Calculated properties

1. 4H-SiC, F–Al defect pair (F$_\text{i}$–Al$_\text{Si}$), 4H structure, net charge 0, Cs-symmetric geometry: RPBE at r2SCAN's lattice fluorine–carbon bond distance in the defect center 1.468 Å, aluminum–fluorine bond distance in the defect center 1.750 Å
2. clean Ir(111), F atom (bonded to C; one of 6 alike) of intact adsorbed hexafluorobutadiene, 0.98 nm⁻² coverage: r2SCAN+rVV10 r(F-C) 1.35 Å, height h above the top non-H atom of the adsorbate-free slab 3.0 Å
3. Si$_{0.5}$Ge$_{0.5}$(100)(2×1) surface with one hydrogen atom bonded to each end of every dimer, F atom (in CF2; bonded to C; one of 2 alike) of reacted CF2 (inserted into a surface Ge-Si bond), 0.82 nm⁻² coverage: r2SCAN+rVV10 (remark: one random arrangement of the alloy; other products may be lower) r(F-C) 1.39 Å, height h above the top non-H atom of the adsorbate-free slab 1.9 Å
4. NiAl(110) (clean surface), F atom (bonded to C) of intact adsorbed CF, 1.08 nm⁻² coverage: r2SCAN+rVV10 (remark: at best metastable, as a reacted form is lower) r(F-C) 1.38 Å, height h above the top non-H atom of the adsorbate-free slab 2.3 Å
5. Ru(0001) slab with H adatoms in threefold fcc sites at full monolayer coverage, F atom (in CHF; bonded to C) of reacted CF (turned into CHF (with H from the slab, on Ru)), 0.99 nm⁻² coverage: r2SCAN+rVV10 (remark: other products may be lower) r(F-C) 1.40 Å, height h above the top non-H atom of the adsorbate-free slab 2.4 Å
6. Si(111):H with a single H on every topmost Si atom, F atom (in CHF2; bonded to C; one of 2 alike) of reacted CF2 (turned into CHF2 (with H from the slab, on Si)), 0.87 nm⁻² coverage: r2SCAN+rVV10 (remark: other products may be lower) r(F-C) 1.38 Å, height h above the top non-H atom of the adsorbate-free slab 2.4 Å